Simulation summary

Q: What does PET-MAD-S 1.6 (machine-learned potential) give for CaRhAsF [P4/nmm]?
A: The bulk modulus is 79 GPa.

Q: What does GGA-PBEsol give for the MgMnBi<sub>2</sub>S<sub>4</sub>Br<sub>2</sub>(110) surface [C2/m] (film 11.1 angstroms in thickness) (remark: not the ground state)?
A: The largest spin moment on one atom is 4.240 μB.